Calculated properties

Within DFT-r2SCAN, ordered RbMg₀.₅Hg₀.₅F₃ (Fm-3m) is found to have a formation energy of -2.88 eV atom⁻¹.
Within DFT (LDA), ordered GeS₀.₂₅Se₀.₅Te₀.₂₅ (Cmmm) is found to have a formation energy of -0.28 eV atom⁻¹.
Ge6 S1 Se3 Te2 (Pmm2) was studied in SevenNet-0 (machine-learned potential), where its formation energy equals -0.18 eV atom⁻¹.
Within mBEEF, ordered Cd₀.₂₅Hg₀.₇₅Se₀.₂₅Te₀.₇₅ (Amm2) is found to have a formation energy of -0.33 eV atom⁻¹.
Experimentally, VB2 (P6/mmm) has a formation enthalpy of -0.7041 eV/atom (298.15 K). hexagonal vanadium diboride was studied in MS2, where its formation energy equals -0.69 eV atom⁻¹.
Within DFT-PBEsol, Mg1 Ru2 Ta1 (P4/mmm) is found to have a formation energy of -0.30 eV atom⁻¹.
Au1 Ta1 (P4/mmm) was studied in PET-OMAD-S (machine-learned potential), where its formation energy equals -0.10 eV atom⁻¹.
Within OFR2, Hf3ZrCN3 (Pm-3m) is found to have a formation energy of -1.82 eV atom⁻¹.
Within SG4, CaZnSe2 (R-3m) is found to have a formation energy of -1.13 eV atom⁻¹.
Ir2 Ta1 Ti3 (Cmmm) was studied in PET-OMAD-S (machine-learned potential), where its formation energy equals -0.63 eV atom⁻¹.
Ge4 Si3 Ta1 (R3m) was studied in DFT (LDA) (remark: doubtful: it includes the strain energy of another functional's geometry), where its formation energy equals 0.35 eV atom⁻¹.
Within DFT-HSE06, ordered In₁.₅Al₀.₅Te₃ (R3) is found to have a formation energy of -0.35 eV atom⁻¹.
Ir1 Pt3 (Pm-3m) was studied in vdW-DF3-opt1, where its formation energy equals 0.08 eV atom⁻¹.
Ag1 La2 Sn1 (Fm-3m) was studied in r2SCAN-L, where its formation energy equals -0.57 eV atom⁻¹.
In2Te2BrI (Cm) was studied in r2SCAN+D4, where its formation energy equals -0.70 eV atom⁻¹.
Hf2 S1 Se5 Zr1 (P3m1) was studied in r2SCAN+D3(BJ), where its formation energy equals -1.61 eV atom⁻¹.